Calculated properties

Calculations on an inhibitor layer of butanethiol (bound by BuSH → C4H9S* + ½ H2) on clean W(110) (1.48 nm² surface unit cell) with rev-vdW-DF2//r2SCAN+rVV10 (remark: r2SCAN+rVV10 missed its lab check on layers' densities and losses) yield a θ_sat, until sites run out or further molecules gain over 2.0 eV less than the first of 6.1 molecules per nm².
With optB88-vdW//r2SCAN+rVV10, we obtain for an inhibitor layer of tris(dimethylamino)(methyl)silane (bound by SiMe(NMe2)3 → SiC7H20N3* + ½ H2) on pristine (100) surface of TiN (1.78 nm² surface unit cell) (remark: r2SCAN+rVV10 missed its lab check on layers' densities and losses; its electronic state is in doubt; this layer may not form) a θ_sat, until sites run out or further molecules gain over 0.5 eV less than the first of 1.1 molecules per nm².